First-principles data

1. ordered Ga0.2Al0.8As [R3m], (11-20) biaxial strain, ε = -1%: GGA-PBEsol strain-induced change in total energy 2.211 meV per atom, half-trace of the in-plane stress tensor (compression negative) -1.513 GPa